PBE run on ordered In0.25Ga0.25Al0.5P (P-42m, tetragonal) finished: unit-cell edge length a = 5.622 Å, c-axis length = 5.600 Å
LDA run on Si4GeC3 (P-43m, cubic) finished: mixing energy relative to SiGe and SiC in the F-43m structure = 404.4 meV atom⁻¹
r2SCAN run on ordered CuS0.5Te0.5 (P4mm, tetragonal), free-standing 2D crystal, 1-layer (remark: doubtful) finished: workfunction = 6.32 eV
WC run on CoPd2Ni(110) surface (Pmm2, orthorhombic), 6.4 Å thick film (remark: doubtful: it includes the strain energy of another functional's geometry) finished: surface energy γ = 2.02 J/m2